DFT results

With r2SCAN+SOC, we obtain for the (110) surface of Ba3Zn4Ge2 [C2/m] (12.4 Å film) an electronic DOS in a window of about ±0.2 eV centered on the Fermi energy of 0.588 states/eV per atom.
Calculations on the Sc-Mo compound ScMo₅ [Cmmm, no. 65] with PBEsol yield an electronic DOS in a window of about ±0.2 eV centered on the Fermi energy of 0.592 states/eV per atom, a polycrystalline shear modulus in the Voigt-Reuss-Hill approximation of 98.79 GPa, a Young's modulus E in the Hill approximation of 257.8 GPa, a ν_VRH of 0.304, an aggregate compressional wave velocity V_P of 6.186 km/s and a polycrystalline transverse sound velocity of 3.280 km/s.
Calculations on the (101̄0) surface of Mg-Ir-Rh compound Mg₄IrRh₃ [R3̄m, no. 166] (6.3 Å film) with optB88-vdW yield an electronic DOS in a window of about ±0.2 eV centered on the Fermi energy of 0.858 states/eV per atom.
Calculations on the (11-20) surface of Sc4PdZnGa2 [R-3m] (7.0 Å film) with PBEsol yield an electronic DOS in a window of about ±0.2 eV centered on the Fermi energy of 0.861 states/eV per atom.
With HISS, we obtain for the Sr-Sn-Bi compound Sr₂Sn₂Bi [Cmmm, no. 65] an electronic DOS in a window of about ±0.2 eV centered on the Fermi energy of 0.242 states/eV per atom.
Calculations on Sc5ZrAu4 [P4/mmm] with mBEEF yield an electronic DOS in a window of about ±0.2 eV centered on the Fermi energy of 0.759 states/eV per atom.
With HSE06, we obtain for the (0001) surface of Ca-Ag-Ga compound Ca₄Ag₂Ga [R3̄m, no. 166] (8.3 Å film) an electronic DOS in a window of about ±0.2 eV centered on the Fermi energy of 0.593 states/eV per atom.
Calculations on the Ba-Sc-Au compound BaScAu [P4/nmm, no. 129] with r2SCAN+SOC yield an electronic DOS in a window of about ±0.2 eV centered on the Fermi energy of 1.380 states/eV per atom.
With r²SCAN, we obtain for HfTiGe4 [Amm2] an electronic DOS in a window of about ±0.2 eV centered on the Fermi energy of 0.293 states/eV per atom.
Calculations on a film with its surfaces parallel to the (110) planes of Ni-Au-Zn compound NiAu₂Zn (about 8 Å thick, with Pd for the outermost Au) with TM (remark: doubtful) yield an electronic DOS in a window of about ±0.2 eV centered on the Fermi energy of 0.591 states/eV per atom.
With HISS, we obtain for the (10-10) surface of Pt5Ni [P-62m] (12.2 Å film) an electronic DOS in a window of about ±0.2 eV centered on the Fermi energy of 0.375 states/eV per atom, a spin polarization ratio near the Fermi energy of -44.42 % and a max. atomic spin moment m_s of 1.105 Bohr magnetons.
Calculations on the (100) surface of hafnium iridium germanide HfIrGe [Pnma, no. 62] (9.7 Å film) with HSE06 yield an electronic DOS in a window of about ±0.2 eV centered on the Fermi energy of 0.215 states/eV per atom.